First-principles data

a freestanding (111)-oriented ZrO2 thin film 6 cation layers thick, cut from the ferroelectric orthorhombic Pca2_1 phase (polar axis c, 1 × (OH⁻ on +P face, H⁺ on −P face) per 46 Å² cell, 2 Al on Zr sites and 1 O vacancy per cell, dopants in the outermost cation plane on the positive side) was studied in LDA on r2SCAN+rVV10 geometries (remark: not checked against measurements; includes a lasting rearrangement of the host), where its E_sol (α-Al2O3 and m-ZrO2 references) equals 0.526 eV per Al.